First-principles data

Formula & System & Theory & Remark & net unpaired spin on all chlorine atoms combined [electrons] & net unpaired spin on all lanthanum atoms combined [electrons] & net unpaired spin on all oxygen atoms combined [electrons] & net unpaired spin on all zirconium atoms combined [electrons] \\
\hline
monoclinic zirconium oxide & complex formed by La substituting for Zr and Cl substituting for O, q = +1, S = 1/2, 3-fold coordinated O site with a mean Zr–O distance of 2.09 Å, approximate C1 symmetry & HSE06 & this charge is never the stable one & 0.15 & 0.00 & 0.86 & -0.01 \\